Simulation summary

Task: estimate the r2SCAN result for ScCuBe in P-6m2.
Answer: formation energy -0.14 eV atom⁻¹

Q: What does r2SCAN+rVV10 give for Sn2P2Se6 in R-3?
A: The hole effective mass in the heaviest direction is 1.04 m_0, the separation ΔE between the top valence band and the next lower band at the hole band edge is 0.60 eV, the minimum energy separation to the next conduction band for states near the CBM is 0.99 eV, the minimum energy spacing between the highest and second-highest valence bands near the band edge is 0.33 eV and the average in-plane mh* is 0.44 m_0.

Task: estimate the r2SCAN result for Ra3Ga2N4 in Pnna (remark: without LO-TO splitting).
Answer: maximum zone-center phonon frequency (no LO-TO splitting) 598 1/cm

Q: What does r2SCAN+D4 give for NbOCl2 in C2?
A: The cell volume per atom is 20.6 Å³ per atom.

Task: estimate the r2SCAN+U result for LiMg2F5 in C2/m.
Answer: total magnetic moment per atom 0.00 μB per atom

Q: What does r2SCAN give for Ba2Nb3SbO12 in P1?
A: The theoretical direct band gap is 3.55 eV.

Q: What does r2SCAN+rVV10 give for TlGeIBr2 in Cm?
A: The formation energy is -0.61 eV atom⁻¹.

Q: What does r2SCAN+rVV10 give for KZnAs in P-6m2?
A: The total magnetic moment per atom is 0.00 μB per atom.